Compound  Symmetry  Theory  Energy of mixing from GaN and GaP in the P63mc structure [meV/atom]
Ga4P3N  Cm  LDA  166.6